First-principles data

- F-modified GaN(0001) surface (3 F per 4 top Ga) after exchanging 5.7 N per nm² for 3 F each, surface unit cell of 1.05 nm²: HSE06//r2SCAN+rVV10 (remark: a rebuilt layer, which a real surface needn't reach; the polar slab has an unscreened field) vacuum-level shift ΔE_vac from the unmodified surface, with the slab-interior potential as reference 0.81 eV
- β-phase Si3N4(10-10) with 4.5 nm⁻² NH2 and 4.5 nm⁻² NH, with 4.5 nm⁻² NH2 exchanged for F, surface unit cell of 1.32 nm²: HSE06//r2SCAN+rVV10 vacuum-level shift ΔE_vac from the unmodified surface, with the slab-interior potential as reference 1.85 eV
- Br/Si(111), coverage 1.3 Br nm⁻², adsorbed on the clean 2×2 adatom/rest-atom reconstruction, surface unit cell of 1.53 nm²: rev-vdW-DF2//r2SCAN+rVV10 (remark: r2SCAN+rVV10 missed its lab check on level shifts) vacuum-level shift ΔE_vac from the unmodified surface, with the slab-interior potential as reference 0.15 eV
- Ge(100) slab with Cl surface coverage of 7.8 atoms per square nanometre, built from the bare p(2×2) surface with buckled dimers, surface unit cell of 1.28 nm²: rev-vdW-DF2//r2SCAN+rVV10 (remark: a rebuilt layer, which a real surface needn't reach; r2SCAN+rVV10 missed its lab check on level shifts) vacuum-level shift ΔE_vac from the unmodified surface, with the slab-interior potential as reference 1.41 eV
- H-terminated 4H-SiC(0001) (one H per top Si atom) after adsorption of 3.1 HCl per nm², surface unit cell of 0.98 nm²: r2SCAN+rVV10 (remark: a rebuilt layer, which a real surface needn't reach; on the hexagonally stacked one of this polytype's two terraces; this method missed its lab check on level shifts) vacuum-level shift ΔE_vac from the unmodified surface, with the slab-interior potential as reference 0.08 eV
- rearranged configuration of the OH-covered amorphous Al2O3 surface after exchange of 1.8 OH groups per nm² for Br, surface unit cell of 1.11 nm²: rev-vdW-DF2//r2SCAN+rVV10 (remark: a rebuilt layer, which a real surface needn't reach; one patch of a glass that a learned potential made) vacuum-level shift ΔE_vac from the unmodified surface, with the slab-interior potential as reference 1.36 eV